DFT results

formula, case, theory, remark, log10 of the uptake rate on oxidised TiN over that on SiO2 (250 °C), log10 of the uptake rate on oxidised TiN over that on SiO2 (400 °C), log10 of the uptake rate on oxidised TiN over that on SiO2 (550 °C)
"TiN(111) with a monolayer of O occupying the next N sites and an H:O ratio of 1:3 in that layer, versus amorphous SiO2 with 4.1 OH per nm²", "initial uptake of WCl5 with no inhibitor, precursor at 10 Pa", transition-state theory on optB88-vdW//r2SCAN+rVV10 (no better than guessing on published processes), "r2SCAN+rVV10 missed its lab check on sticking probabilities; first steps on ideal surfaces, not a film's selectivity; one patch of a glass that a learned potential made; the slab has a lower form; this approach missed its lab check on selectivity; uptake on oxidised TiN may be too low", -1.3, -1.5, -1.4